DFT results

An O atom (neighbours Ga at 1.88 Å (which has 5 O), Ga at 2.08 Å (5 O), In at 2.17 Å (5 O), In at 2.34 Å (5 O); 1.56 Å from the defect) at an O vacancy (charge +2; the missing O was bonded to 2 In and 1 Ga; nearest metals Ga at 2.0 Å, In at 2.1 Å, In at 2.5 Å, In at 3.0 Å and In at 3.2 Å) in non-crystalline In-Ga oxide of metal composition In:Ga = 1:2 was studied in HSE06 on r2SCAN geometries (remark: such values missed their lab check; a learned potential made the glass), where its ¹⁷O C_Q equals 1.76 MHz and its quadrupole asymmetry parameter η equals 0.07. Within DD-r2SCAN, the complex formed by a Ga-for-Si substitution and a Zr-for-Si substitution in quartz (silica) [P3_221] (total spin moment of 2 μB in the +1 charge state and 1 μB in the 0 charge state, with a metastable structure in the +1 charge state) (remark: the same atoms are lower as another defect; such barriers missed their lab check, and real ones can be far lower) is found to have a Marcus barrier for valence-band hole capture by the 0 charge state of 0.01 eV. Within HSE06, interstitial H near the Si4O5N2/Si(001) interface (z = 0.0 Å into a-Si4O5N2 (z = 0 at interface 1), nearest bonded atoms 1 Si at q = +1 and 1 Si at q = -1) (remark: one site in one model; includes a wider rearrangement of the stack; its rebonding leaves an atom further out short of a bond; not converged with the cell's size; this method missed its lab check; includes rebonding) is found to have a vertical transition level relative to the Si valence band maximum, q = 0 → -1 of 1.26 eV, an energy gained by relaxing the defect in charge state -1 from the geometry of charge state 0 of 0.64 eV and a configuration-coordinate difference ΔQ between the 0 and -1 charge states of 4.3 amu^½ Å. the reaction Mo(N(CH3)2)4* → Mo(CH3NCH2)(N(CH3)2)3* + H* on Si-terminated tetragonal MoSi2(112) was studied in optB88-vdW//rev-vdW-DF2 (remark: the same calculation in rev-vdW-DF2 missed its lab check), where its E_TS − E(gas-phase reactant) equals -1.99 eV. Within B3LYP-D4/C-PCM, the first transition state in the aqueous cleavage of the Si-O bond of Si(OH)2F-OH by acid hydrolysis with H3O⁺ (3 further explicit waters, etchant at 1 mol/L, associative path; at this point: Si-O forms) is found to have a r(Si–O_leaving) of 1.650 Å, a magnitude of the imaginary frequency ν‡ of 141 cm⁻¹, a length of the forming Si–O bond of 2.275 Å and an entering group–reaction centre–leaving group angle of 80 degrees. near-interface N_O in an a-Al2O3/a-InGa3Zn2O8 stack (3-coordinated site (all Al) in amorphous Al2O3, 0.7 Å away from interface 1) was studied in HSE06 (remark: one site in one model), where its net spin magnetic moment in charge state +1 equals 0.00 μ_B, its N–O bond length, the shortest bond of the N atom, in charge state +1 equals 1.534 Å and its IAO charge of the N atom, charge state +1 equals -0.61 e. 2H-MoS2 (space group P63/mmc) with F replacing 2.08% of the S atoms (7.7×10²⁰ cm⁻³) (bulk, supercell with neutral dopants, fixed undoped r2SCAN+rVV10 lattice, Wyckoff site symmetry m, spin-orbit coupling omitted) was studied in TASK on r2SCAN+rVV10 geometries (remark: not checked against measurements; another form is close in energy, and other methods may prefer it; other states lie between the host-like edges; the band edge that is followed isn't the host's outermost in this method), where its calculated doping-induced band gap change between the host-like band edges equals 0.020 eV. the reactant complex of the gas-phase oxidative addition Rh(EtCp) + SiHCl3 → RhH(SiCl3)(EtCp) (triplet) was studied in ωB97X-D3(BJ), where its net spin population (α − β) on the first reactant moiety equals 1.84.